Computed values

* wurtzite GaN (space group P6_3mc), P–F complex (PN–FN), charge state +2: DFT-r2SCAN Bader charge of one N atom 3.9 Å from the defect center -1.61 e, avg. Bader charge (2 N sites, 4.1 Å from defect center) -1.60 e, avg. Bader charge (2 N sites, 4.5 Å from defect center) -1.60 e
* vitreous Al2O3, reaction Al-O + CH3OH → Al-OCH3 + H-O of one molecule with one Al-O bond, transition state at one 2.08 Å bond chosen for its low TS energy, attacked Al coordinated by 5 O, leaving O by 3 Al at 88° and 125° to that bond: r²SCAN+rVV10 (remark: a learned potential made the glass; other bonds change too; the attacked bond doesn't fully break; a higher saddle may lie on the way) separation between the Al under attack and the departing O 2.55 Å, separation between the Al under attack and the incoming molecule's O 2.02 Å, distance between the O of the molecule and the transferred H 1.22 Å, O(leaving)–H(transferred) distance 1.19 Å
* a-Si3N4 with 4.3 NH2/nm² and 4.3 NH/nm², reaction [C2H3O2]* + RuCpEt(CO)2 → [C2H3O2]Ru(C5H5)Et(CO)* + CO (RuCpEt(CO)2 = dicarbonyl(cyclopentadienyl)(ethyl)ruthenium) at a full inhibitor layer of acetic acid (bound by AcOH + NH2* → C2H3O2* + NH3; 4.3 per nm²), less one molecule per cell,, slab cell with a surface area of 1.16 nm²: HSE06-D3(BJ)//r²SCAN+rVV10 (remark: not checked against measurements; an unconfirmed saddle; its edge-sharing tetrahedra may be unusually reactive; one patch of a glass that a learned potential made; the slab has a lower form) ΔE‡ relative to the separated reactants 1.90 eV, activation barrier relative to the adsorbed state 2.75 eV
* Al0.83Sc0.17N (wurtzite), Ga content 50% of cation sites, cell relaxed to zero stress, single Ga24Al16Sc8N48 SQS, all units switched together via the layered hexagonal phase: DFT-r2SCAN ½ΔP on switching, c-axis component 126.0 μC/cm²
* reaction Ta((CH3)3CN)(N(CH3)2)2(NH3)* → Ta((CH3)3CN)(N(CH3)2)2(NH2)* + H* on N-terminated ε-TaN(10-11): rev-vdW-DF2 N–H distance in the transition state, breaking bond 1.29 Å, magnitude of the imaginary vibrational wavenumber at the saddle point, slab kept rigid 1330 cm^-1, net Bader charge of the adsorbate at the transition state -0.27 e, ΔE_ZPE‡ for the forward reaction -0.16 eV
* clean Cu(111) surface, Ge atom (in Ge2H5; bonded to 3 H and Ge) of reacted Ge2H6 (split into Ge2H5 (on Cu) and H (on Cu)), surface concentration Γ = 1.14 nm⁻²: r²SCAN+rVV10 (remark: other products may be lower) minimum Ge–H bond length 1.53 Å, Ge-H bond length (max) 1.59 Å, germanium–germanium bond length 2.44 Å, height relative to the topmost heavy atom of the surface before adsorption 3.0 Å
* amorphous SiO2 with 4.1 OH groups/nm², Zr atom (in C8H26N4Zr; bonded to 4 N, and to 2 O of the surface) of reacted Zr(NMe2)4 (turned into C8H26N4Zr (with H2 from the slab, on O)), surface concentration Γ = 0.69 nm⁻²: PBEsol ΔSCF on r²SCAN+rVV10 geometries (remark: its lab check passed, but had no case like this; one small patch, and a learned potential made the glass; the surface is metastable, as it has a lower form; its calibration, in a metal, may not carry over; other products may be lower; less sure for a transition metal in a compound) binding energy Eb of the zirconium 3d5/2 level with respect to the vacuum level of the surface without adsorbates (calibrated to one measured line) 186.21 eV
* S–Bi pair (neutral atoms, isolated), lowest electronic state found, unrestricted calculation: scalar-relativistic r²SCAN expectation value of the total spin-squared operator S² at r = 0.3 Å 0.75, expectation value of the total spin-squared operator S² at r = 0.35 Å 0.75, expectation value of the total spin-squared operator S² at r = 0.4 Å 0.75, expectation value of the total spin-squared operator S² at r = 0.45 Å 0.77, expectation value of the total spin-squared operator S² at r = 0.5 Å 3.77, expectation value of the total spin-squared operator S² at r = 0.6 Å 3.76